Calculated properties

the reaction Al(N(CH3)2)(iPr-amd)* → Al(N(CH3)2)* + iPr-amd* on Al/Ni-terminated NiAl(110) (iPr-amd: N,N'-diisopropylacetamidinate) was studied in optB88-vdW//rev-vdW-DF2 (remark: the same calculation in rev-vdW-DF2 missed its lab check; the saddle has no imaginary mode on a rigid slab; DFT didn't follow the whole path), where its activation barrier from the adsorbed reactant equals 1.47 eV. the formation of Al(Cp)* and N(CH3)2* from Al(N(CH3)2)(Cp)* over the mixed Al/Ir-terminated (110) facet of IrAl was studied in optB88-vdW//rev-vdW-DF2 (remark: the same calculation in rev-vdW-DF2 missed its lab check; the barrier may be far too high, as the path may not begin at the reactant's lowest pose), where its activation barrier from the adsorbed reactant equals 0.93 eV. the reaction Ru(acac)* → Ru* + acac* on Ru(0001) (acac: acetylacetonate) was studied in rev-vdW-DF2 (remark: this method missed its lab check), where its activation barrier from the adsorbed reactant equals 0.58 eV. Within optB88-vdW//rev-vdW-DF2, the elementary step CH3C(CH2)(CH3)N* + * → CH3C(CH3)N* + CH2* on Mo(111) (remark: the same calculation in rev-vdW-DF2 missed its lab check) is found to have an activation barrier from the adsorbed reactant of 0.70 eV. Within optB88-vdW//rev-vdW-DF2, bond scission in adsorbed C2H6 to give 2 CH3* on Rh(111) (remark: the same calculation in rev-vdW-DF2 missed its lab check) is found to have an activation barrier from the adsorbed reactant of 2.07 eV and an energy of the transition state relative to the gas-phase reactant of 1.72 eV. the reaction MeCpH* → (MeCp)* + H* on Ir(111) (MeCpH: 1-methylcyclopentadiene) was studied in optB88-vdW//rev-vdW-DF2 (remark: the same calculation in rev-vdW-DF2 missed its lab check), where its activation barrier from the adsorbed reactant equals 0.69 eV and its energy of the transition state relative to the gas-phase reactant equals -1.70 eV. Within RPBE//rev-vdW-DF2, the reaction Hf(N(CH3)2)2(NH2)* → Hf(N(CH3)2)2* + NH2* on Hf/N-terminated HfN(100) (remark: the program warned about an electronic state) is found to have an activation barrier from the adsorbed reactant of 0.77 eV. the dissociation of CH3C(CH3)CH3* into CH3C(CH2)CH3* and H* on N-terminated ε-TaN(10-11) was studied in rev-vdW-DF2 (remark: this method missed its lab check), where its activation barrier from the adsorbed reactant equals 0.11 eV. the reaction Al(hfac)(CH3)* → Al(hfac)* + CH3* on Al-terminated θ-CuAl2(001) (hfac: hexafluoroacetylacetonate) was studied in r2SCAN+rVV10//rev-vdW-DF2 (remark: the same calculation in rev-vdW-DF2 missed its lab check), where its activation barrier from the adsorbed reactant equals 1.37 eV. Within RPBE//rev-vdW-DF2, the decomposition of surface-bound CH3 to surface-bound CH2 and hydrogen adatom on Pt(111) is found to have an activation barrier from the adsorbed reactant of 0.88 eV. SiI3N(CH3)2* dissociation to N(CH3)2* + SiI3* on NbSi2(10-12)-Si was studied in r2SCAN+rVV10//rev-vdW-DF2 (remark: the same calculation in rev-vdW-DF2 missed its lab check; only an estimate, as no saddle converged; further bonds break past the saddle), where its activation barrier from the adsorbed reactant equals 0.30 eV and its energy of the transition state relative to the gas-phase reactant equals -0.73 eV. cleavage of hydrogen from surface-bound CHNH2, with CNH2 and H both staying adsorbed, on Al3Ta(110) terminated by aluminum was studied in rev-vdW-DF2 (remark: this method missed its lab check), where its activation barrier from the adsorbed reactant equals 0.91 eV. Within optB88-vdW//rev-vdW-DF2, the reaction Al(N(CH3)2)(MeCp)* → Al(N(CH3)2)* + (MeCp)* on Al/Sc-terminated Al3Sc(111) (remark: the same calculation in rev-vdW-DF2 missed its lab check; the surface itself rearranges) is found to have an activation barrier from the adsorbed reactant of 0.30 eV. Within r2SCAN+rVV10//rev-vdW-DF2, the surface dissociation step TiHNF* + * → TiNF* + H* on N/Ti-terminated TiN(100) (remark: the same calculation in rev-vdW-DF2 missed its lab check) is found to have an activation barrier from the adsorbed reactant of 1.75 eV. Within r2SCAN+rVV10//rev-vdW-DF2, the decomposition of CH3C(CH2)(CH3)N* into CH3C(CH2)CH3* and N* over the Mo/Si-terminated (110) facet of MoSi2 in its tetragonal phase (remark: the same calculation in rev-vdW-DF2 missed its lab check) is found to have an activation barrier from the adsorbed reactant of 0.49 eV. Within r2SCAN+rVV10//rev-vdW-DF2, the reaction Mo(NH2)Cl* → Mo(NH)Cl* + H* on Mo/N-terminated β-Mo2N(001) (remark: the same calculation in rev-vdW-DF2 missed its lab check; the program warned about an electronic state) is found to have an activation barrier from the adsorbed reactant of 1.21 eV. cleavage of hydrogen from surface-bound CoH(PF3)4, with Co(PF3)4 and H both staying adsorbed, on CoSi2(111) terminated by silicon was studied in optB88-vdW//rev-vdW-DF2 (remark: the same calculation in rev-vdW-DF2 missed its lab check), where its activation barrier from the adsorbed reactant equals 0.88 eV and its energy of the transition state relative to the gas-phase reactant equals 0.13 eV. the reaction SiI3* → SiI2* + I* on Si-terminated C54-TiSi2(111) was studied in rev-vdW-DF2 (remark: this method missed its lab check), where its activation barrier from the adsorbed reactant equals 0.08 eV. Within rev-vdW-DF2, the reaction CH3C(CH2)CH3* → CH3C(CH2)CH2* + H* on Al-terminated RuAl(100) precovered with 1.9 tmm per nm² (1.07 nm² cell, tmm: trimethylenemethane) (remark: this method missed its lab check on clean surfaces' barriers) is found to have an activation barrier from the adsorbed reactant of 1.00 eV, a reverse activation barrier from the separately adsorbed products of 1.32 eV and an energy of the transition state less that on the clean surface, both relative to the gas of 0.03 eV. Within RPBE//rev-vdW-DF2, the reaction SiOCH(CH2N(CH3)2)(CH3)* → dmap* + Si* on Cu(111) (dmap: 1-dimethylamino-2-propoxide) is found to have an activation barrier from the adsorbed reactant of 1.57 eV. the reaction SiH3* → SiH2* + H* on Si/Ti-terminated Ti5Si3(0001) was studied in r2SCAN+rVV10//rev-vdW-DF2 (remark: the same calculation in rev-vdW-DF2 missed its lab check; run without spin, with rev-vdW-DF2's change with spin added; the program warned about an electronic state), where its activation barrier from the adsorbed reactant equals 0.68 eV. Within optB88-vdW//rev-vdW-DF2, the reaction Zn(dmap)* → Zn* + dmap* on Ni(111) (dmap: 1-dimethylamino-2-propoxide) (remark: the same calculation in rev-vdW-DF2 missed its lab check) is found to have an activation barrier from the adsorbed reactant of 0.58 eV. H loss from SiH3N(CH3)2* to give SiH2N(CH3)2* and H* on the Si-terminated (210) facet of HfSi (axis convention b < c < a) was studied in optB88-vdW//rev-vdW-DF2 (remark: the same calculation in rev-vdW-DF2 missed its lab check), where its activation barrier from the adsorbed reactant equals 0.12 eV and its energy of the transition state relative to the gas-phase reactant equals -1.65 eV. Within rev-vdW-DF2, the elementary step SiCl3I* + * → SiCl2I* + Cl* on tetragonal WSi2(112) with Si termination (remark: this method missed its lab check) is found to have an activation barrier from the adsorbed reactant of 0.51 eV and an energy of the transition state relative to the gas-phase reactant of -0.01 eV.